Relaxed structures from a DFT study of Ce on Hf's site in HfZrO4 (P21)

They can include metastable forms and reference structures, such as a clean host or a free molecule. Learned potentials proposed many of the starting structures, and made any amorphous part.

A periodic cell (CeHf15O64Zr16, charge -2, net moment 2 μB), relaxed in DD-RSH-CAM:
96
Lattice="-0.0046 0 10.5321 10.0993 0 5.2652 -0.0023 10.1551 5.266" pbc="T T T"
O 2.29 0.864 1.98
Zr 1.18 2.541 2.488
Zr 3.883 0.019 2.812
O 2.847 3.307 3.397
O 0.196 1.245 3.842
O 5.224 1.284 3.827
O 0.168 6.29 3.834
O 0.164 3.777 4.12
O 7.857 0.733 4.54
O 2.88 0.751 4.571
O 2.856 5.801 4.559
Hf 3.882 2.527 5.113
Hf 1.201 5.029 5.472
O 2.228 3.246 6.018
O 7.267 3.292 5.998
O 2.233 8.087 6.074
O 4.891 6.36 6.445
O 4.909 1.301 6.463
O 9.84 1.328 6.551
O 4.898 3.825 6.716
O 2.172 0.682 7.125
O 7.224 0.713 7.189
O 2.16 5.751 7.216
O 7.243 5.814 7.182
Zr 6.25 2.529 7.732
Zr 1.18 7.569 7.746
Zr 6.225 7.62 7.723
Zr 1.313 2.442 7.814
Zr 8.913 5.048 8.067
Zr 3.878 5.143 8.057
O 7.922 3.26 8.62
O 2.843 3.514 8.641
O 2.843 8.4 8.64
O 7.828 8.354 8.628
O 5.266 1.287 9.142
O 0.151 6.307 9.104
O 5.225 6.387 9.114
O 5.253 3.849 9.335
O 0.171 8.865 9.322
O 5.21 8.911 9.337
O 2.715 1.254 9.444
O 0.157 3.784 9.412
O 7.903 0.731 9.804
O 7.886 5.815 9.805
O 2.839 5.904 9.826
Hf 3.889 2.631 10.333
Hf 8.933 2.493 10.391
Hf 3.864 7.644 10.378
Hf 8.901 7.569 10.367
Hf 6.189 0.005 10.667
Hf 1.188 5.075 10.7
Hf 6.24 5.09 10.724
Hf 1.185 10.133 10.679
Hf 6.213 10.139 10.713
O 7.236 8.351 11.241
O 7.274 3.303 11.257
O 2.248 3.364 11.297
O 2.179 8.347 11.265
O 9.927 1.224 11.681
O 4.85 1.308 11.695
O 9.91 6.277 11.715
O 4.88 6.358 11.721
O 4.864 8.881 11.945
O 9.974 3.742 12.029
O 4.914 3.842 11.985
O 9.866 8.78 11.987
O 7.203 0.762 12.411
O 7.26 5.807 12.445
O 2.189 5.845 12.458
Zr 6.226 2.548 12.997
Zr 1.124 7.604 12.98
Zr 6.238 7.612 12.986
Zr 8.935 5.019 13.327
Zr 3.833 5.07 13.348
Zr 8.932 10.14 13.308
Zr 3.868 10.125 13.418
O 7.868 3.293 13.899
O 7.925 8.329 13.87
O 2.766 8.405 13.947
O 10.092 1.307 14.237
O 5.204 6.325 14.35
O 0.034 8.775 14.47
O 5.342 8.821 14.523
O 5.217 3.805 14.621
O 7.879 5.824 15.078
Hf 8.907 2.486 15.633
Hf 3.895 7.625 15.602
Hf 8.897 7.606 15.602
Ce 1.314 10.086 15.853
Hf 6.231 5.061 15.965
O 7.254 8.378 16.514
O 9.917 6.348 16.982
O 4.889 8.904 17.216
O 9.894 8.87 17.175
O 9.966 3.839 17.266
Zr 8.857 10.125 18.535
